Computed values

At the PBEsol+DMFT level, a La_{Sr} center in Sr₂CoNbO₆ (space group Fm3̄m) (site fraction 1/8) shows a maximum long-time d-shell magnetic moment in the paramagnetic phase of 3.674 μ_B and a largest instantaneous d-electron local moment of 3.716 μ_B.